We ran r²SCAN on cubic BN (F-43m) with S on 1.56% of the N sites (1.3×10²¹ cm⁻³) (periodic array of neutral dopants, at the undoped r2SCAN lattice, no spin-orbit coupling) (remark: the same calculation in HSE06 missed its lab check) and found that its electron optical mass (pristine host, rigid-band model, same carrier concentration) is 0.417 m_e and its unscreened free-carrier plasma energy from rigid filling of the undoped host's conduction bands to the same electron concentration is 2.10 eV.
We ran r2SCAN-D4/SMD//B3LYP-D4 on the Si(OH)3-OAl(OH)3⁻ Si-O bond cleaved by OH⁻ in water (cluster model of Al silicate) (1 M etchant, 3 more waters treated explicitly, associative channel) (remark: this method missed its lab check; continuum solvation is poor at so high a charge; the metal has fewer neighbors than in many solids, so may react far more easily than its film; the metal may hold too few waters; forms with a further bridge, which can be much lower, were left out) and found that its decadic logarithm of the Eyring–Polanyi rate per bond in s⁻¹ at 25 °C with etchant at 1 mol dm⁻³ is 1.0.
We ran RPBE//rev-vdW-DF2 on the reaction 13/5 Ti5Si3(s) + SiHCl3(g) → 11/5 Ti5Si4(s) + 3/2 TiCl2(s) + 1/2 TiH2(s) (remark: not checked against measurements) and found that its E_elec(products) − E_elec(reactants) is -1.54 eV, its reaction free energy at 200 °C with each gas at 1 bar is -0.33 eV, its reaction free energy at 300 °C with each gas at 1 bar is -0.09 eV and its reaction free energy at 400 °C with each gas at 1 bar is 0.15 eV.
When interstitial B at the tetragonal WSi2(110)/Si-terminated 3C-SiC(111) coincidence interface (one solute per 0.71 nm² of interface, lattice-matched at 4:9 surface cells with a 0.2° twist, mismatch strain of -1.7% and -2.5% taken up by SiC) is calculated with r²SCAN (remark: not checked against measurements; an idealized interface, with no sites tried inside the SiC), the ΔEFS of an interstitial solute, bulk WSi2 site to WSi2 fracture surface (negative if bound) is -2.42 eV.
We ran r²SCAN on an O atom (bonded to 2 In and 2 Zn; 3.85 Å from the defect) at interstitial H (charge -1; as H on metal; nearest metals Zn at 1.7 Å, Zn at 1.8 Å, In at 2.9 Å, Zn at 3.0 Å and Zn at 3.2 Å) in amorphous In-Zn-O with In:Zn = 1:2 (remark: such values missed their lab check; a learned potential made the glass; usually not the lowest form at this charge) and found that its ¹⁷O quadrupolar coupling constant C_Q is 1.43 MHz and its EFG asymmetry parameter η is 0.57.
When the reaction Sn(NMe3)* + NMe3(g) → Sn(NMe3)2* at a top Sn atom (originally bonded to 6 F) on SnF4(001) facet (periodic surface cell, 1.65 nm² in area) is calculated with HSE06-D3(BJ)//r2SCAN+rVV10 (remark: not checked against measurements; a state may be metastable), the ligand-uptake reaction energy is 0.32 eV.
When CH3OH* → CH3* + OH* on C6H6-precovered Mo(321) (1.2 C6H6/nm²) (slab area 1.67 × 10⁻¹⁴ cm² per cell) is calculated with optB88-vdW//rev-vdW-DF2 (remark: the same calculation in rev-vdW-DF2 missed its lab check on clean surfaces' barriers), the energy barrier for the surface reaction from the adsorbed initial state is 0.74 eV and the transition-state energy relative to the separately adsorbed products is 2.99 eV.
When the reaction SiCl2N(CH3)2* → SiClN(CH3)2* + Cl* on Ni/Si-terminated NiSi(010) (axes b < a < c) is calculated with harmonic transition-state theory on rev-vdW-DF2 (remark: this method missed its lab check on barriers; the barrier may be too low, as DFT didn't follow the whole path), the log10(kf/s⁻¹) at 200 °C is 10.2, the log10(kf/s⁻¹) at 300 °C is 10.6, the log10(kf/s⁻¹) at 400 °C is 10.9 and the log10 kb (s⁻¹ per site, unit coverages) at 300 °C is 3.2.
We ran HSE06 on iron substituting for tin in rutile SnO2 (energetically preferred configuration in each charge state) (remark: the supercell may bias an open shell's anisotropy; not checked against measurements) and found that its minimum principal component of the elastic dipole tensor for q = 0 (positive = expansive) is -14.1 eV, its intermediate principal elastic dipole component, charge 0 (sign convention: positive = expansive) is -6.7 eV and its elastic dipole tensor, max. principal value (q = 0, > 0 for expansion) is -3.3 eV.
We ran PBE0-D3(BJ)//ωB97X-D3(BJ) on the gas-phase proton-transfer reaction IrH2F4 + H2 → IrH3F3 + HF (remark: the same calculation in ωB97M-V missed its lab check on transition metals' reaction enthalpies; a species has a lower, rearranged form; strong spin-orbit coupling is left out; a species is a high-lying quartet, not what would really form) and found that its enthalpy change of the reaction at 298 K is 46.9 kJ/mol.
We ran PBE0-D3(BJ) on r2SCAN+rVV10 geometries on the reaction Ca-O + HF → Ca-F + H-O of one molecule with one Ca-O bond in CaMgSi2O6 with an amorphous structure (one 2.36-Å bond chosen as typical, the Ca under attack bonded to 6 O, the departing O to 1 Si, 1 Mg and 1 Ca at 104° and 129° to that bond) (remark: the same calculation in r2SCAN+rVV10 missed its lab check on reaction energies; a learned potential made the glass; other bonds change too; the search is unsure in glasses with a metal; the attacked bond doesn't fully break) and found that its E(product) − E(empty glass) − E(free molecule) is -0.05 eV.
We ran r²SCAN on a Ga atom (with a share of the trapped electrons; neighbours O at 1.85, 1.88 and 1.90 Å; nearest metal In at 2.62 Å; 2.1 Å from the defect) at an O vacancy holding one H (charge -1; as H on metal; the missing O was bonded to 1 In and 2 Ga; nearest metals In at 1.5 Å, Ga at 2.1 Å, Ga at 2.1 Å, In at 3.2 Å and Ga at 3.4 Å) in amorphous In-Ga-O with In:Ga = 2:1 (remark: such values missed their lab check; a learned potential made the glass; the structure isn't a minimum in HSE06; it may ionize in a larger cell; metals trap two of the electrons, and in HSE06 such forms are almost never as stable as charge +1) and found that its nuclear quadrupole coupling constant C_Q of ⁷¹Ga is -10.7 MHz and its EFG asymmetry parameter η is 0.59.
We ran ωB97X-D3(BJ) on gaseous BMe3(OMe2) (name: (dimethyl ether)trimethylboron) and found that its net Hirshfeld charge on the B atom is 0.10 e, its charge per CH3 ligand (Hirshfeld) is -0.13 e and its Hirshfeld group charge of the Me2O ligand is 0.28 e.
When gaseous SnCl2(NEtMe) (name: dichloro(ethylmethylamido)tin) is calculated with G0W0@ωB97X-D3(BJ)//ωB97X-D3(BJ) (remark: not checked against measurements), the ionization energy of occupied level 13, counted from the highest, degenerate levels grouped is 14.2 eV, the ionization energy of occupied level 14, counted from the highest, degenerate levels grouped is 14.7 eV, the ionization energy of occupied level 15, counted from the highest, degenerate levels grouped is 15.0 eV, the ionization energy of occupied level 16, counted from the highest, degenerate levels grouped is 15.2 eV, the ionization energy of occupied level 17, counted from the highest, degenerate levels grouped is 15.3 eV and the ionization energy of occupied level 18, counted from the highest, degenerate levels grouped is 16.0 eV.
We ran PBE0-D3(BJ)//ωB97X-D3(BJ) on the gas-phase dissociative ionization e⁻ + Co(EtCp)(OH) → Co(EtCp)⁺ + OH + 2 e⁻ (remark: not checked against measurements) and found that its reaction threshold energy from thermochemistry at 0 K is 10.60 eV.
We ran ωB97M-V/SMD//B3LYP-D4 on Sn–O bond cleavage by H3PO4 in the tin silicate cluster model SnF3-OSi(OH)3 in aqueous solution (extra explicit waters: 3, etchant: 1 M, path: new group binds to the metal first) (remark: this method missed its lab check; includes the metal's uptake of water; the metal may hold too few waters; forms with a further bridge, which can be much lower, were left out) and found that its ΔG of the reactant complex vs. separated reactants (25 °C) is -122.8 kJ/mol, its Gibbs free energy change at 25 °C from the separated reactants to transition state 1 (Sn-O bond-forming step) is -71.7 kJ/mol, its G_rel of the 1st intermediate (intact bond, new metal-bound group other than H2O, T = 25 °C, referenced to separated reactants) is -134.8 kJ/mol, its Gibbs free energy change at 25 °C from the separated reactants to the second intermediate, with the bond intact and a new non-water ligand on the metal center is -110.8 kJ/mol, its G(TS3, Sn-O breaking) − ΣG(isolated reactants) at 25 °C is -76.6 kJ/mol and its G(product complex) − G(separated reactants) at 25 °C is -124.6 kJ/mol.